Calculations on hexagonal W5N6 (space group P63/mcm, No. 193) with rev-vdW-DF2 yield a computed bandgap of 0.00 eV. With r2SCAN, we obtain for tetragonal TiCu (space group P4/mmm, No. 123) an average vF of 3.788 10⁵ m/s and a maximum local spin moment of 0.587 μ_B. Calculations on SnSi3C2Ge2 (space group Pmm2) (+1.2% biaxial strain in the (100) plane) with PBE+D3 yield a density of states N(E) averaged over approximately EF ± 0.2 eV of 0.230 states/eV per atom. Calculations on monoclinic Li2PdO2 (space group C2/m, No. 12) with r2SCAN yield a density of states N(E) averaged over approximately EF ± 0.4 eV of 0.488 states/eV per atom.